Calculated properties

formula & system & functional & remark & vibrational zero-point energy [eV] \\
\hline
gaseous CoCp(NCMe)⁻ & doublet, anion of: (acetonitrile)(cyclopentadienyl)cobalt & ωB97X-D3(BJ) & - & 3.522 \\
gaseous Sc(OH)(OEt)2⁻ & doublet, anion of: diethoxo(hydroxo)scandium & ωB97X-D3(BJ) & - & 4.106 \\
gaseous Nb(iPr)Cl4⁺ & doublet, cation of: tetrachloro(isopropyl)niobium & ωB97X-D3(BJ) & - & 2.665 \\
gaseous PdCp2 & name: bis(cyclopentadienyl)palladium & ωB97X-D3(BJ) & a ground state's spin is unsure & 4.534 \\
gaseous AlMe2(hmds) & name: (bis(trimethylsilyl)amido)dimethylaluminium & ωB97X-D3(BJ) & - & 8.210 \\
gaseous MoCl4(thf)2⁺ & doublet, cation of: tetrachlorobis(tetrahydrofuran)molybdenum & ωB97X-D3(BJ) & - & 6.727 \\
gaseous Cr(CO)5(CNMe)⁺ & doublet, cation of: pentacarbonyl(methyl isocyanide)chromium & ωB97X-D3(BJ) & - & 2.439 \\
gaseous Se(NEtMe)2⁺ & doublet, cation of: bis(ethylmethylamido)selenium & ωB97X-D3(BJ) & the ion is at best metastable & 6.085 \\
gaseous PdH(hfac) & name: (hexafluoroacetylacetonato)hydridopalladium & ωB97X-D3(BJ) & - & 2.080 \\
gaseous Ti(CH2Ph)Cl3⁺ & doublet, cation of: (benzyl)trichlorotitanium & ωB97X-D3(BJ) & - & 3.343 \\
gaseous TiCl4(thf)⁺ & doublet, cation of: tetrachloro(tetrahydrofuran)titanium & ωB97X-D3(BJ) & - & 3.429 \\
gaseous Hf(NHMe)(NMe2)3 & name: tris(dimethylamido)(methylamido)hafnium & ωB97X-D3(BJ) & - & 8.122 \\
gaseous VEt4 & name: tetraethylvanadium & ωB97X-D3(BJ) & - & 6.948 \\
gaseous MoO2(NH2)(iPr-amd)⁺ & doublet, cation of: amido(N,N'-diisopropylacetamidinato)dioxomolybdenum & ωB97X-D3(BJ) & - & 7.574 \\
gaseous Sb(tBu)Cl2 & name: (tert-butyl)dichloroantimony & ωB97X-D3(BJ) & - & 3.389 \\
gaseous Co(CO)2(NO)(NMe3)⁺ & doublet, cation of: dicarbonyl(nitrosyl)(trimethylamine)cobalt & ωB97X-D3(BJ) & - & 3.976 \\
gaseous TaO(OH)(OtBu)2⁻ & doublet, in loosely held pieces, anion of: bis(tert-butoxo)(hydroxo)oxotantalum & ωB97X-D3(BJ) & the ion is at best metastable & 7.142 \\
gaseous CoCp(CO)(SMe2)⁻ & doublet, in loosely held pieces, anion of: carbonyl(cyclopentadienyl)(dimethyl sulfide)cobalt & ωB97X-D3(BJ) & - & 4.561 \\
gaseous Ru(vtms)(CO)4 & name: tetracarbonyl(vinyltrimethylsilane)ruthenium & ωB97X-D3(BJ) & - & 5.194 \\
gaseous CoCp(SMe2)⁺ & quartet, cation of: (cyclopentadienyl)(dimethyl sulfide)cobalt & ωB97X-D3(BJ) & - & 4.438 \\
gaseous NiMe2(cod) & name: (1,5-cyclooctadiene)dimethylnickel & ωB97X-D3(BJ) & - & 7.014 \\
gaseous Y(NCO)3⁻ & doublet, anion of: tris(isocyanato)yttrium & ωB97X-D3(BJ) & - & 1.038 \\
gaseous Zr(SiH3)(NMe2)3 & name: tris(dimethylamido)(silyl)zirconium & ωB97X-D3(BJ) & - & 7.358 \\
gaseous PH2(NiPr2) & name: (diisopropylamino)phosphine & ωB97X-D3(BJ) & - & 5.849 \\
gaseous TaCl3(OiPr)2 & name: trichlorodiisopropoxotantalum & ωB97X-D3(BJ) & - & 5.498 \\
gaseous Cu(Me-amd)2 & name: bis(N,N'-dimethylacetamidinato)copper & ωB97X-D3(BJ) & - & 7.147 \\
gaseous W(CO)4(NMe3) & name: tetracarbonyl(trimethylamine)tungsten & ωB97X-D3(BJ) & - & 4.275 \\
gaseous Hf(OMe)3(OSiMe3) & name: trimethoxo(trimethylsiloxo)hafnium & ωB97X-D3(BJ) & - & 6.529 \\
gaseous As(NH2)(OtBu)2 & name: aminobis(tert-butoxy)arsine & ωB97X-D3(BJ) & - & 7.622 \\
gaseous CoFCl(tmeda)⁺ & quintet, cation of: chlorofluoro(tetramethylethylenediamine)cobalt & ωB97X-D3(BJ) & - & 6.352 \\
gaseous Co(OAc)3⁺ & doublet, cation of: tris(acetato)cobalt & ωB97X-D3(BJ) & - & 4.289 \\
gaseous Ni(dmae)2 & name: bis(2-dimethylaminoethoxo)nickel & ωB97X-D3(BJ) & - & 8.012 \\